Mg3TiO2(BO3)2 (P21/m, no. 11), ion: H, by: interstitial, directions: 1 | a learned potential (on structures that it relaxed and DFT didn't) | lowest barrier to long-range interstitial H migration from a machine-learned interatomic potential: 0.45 eV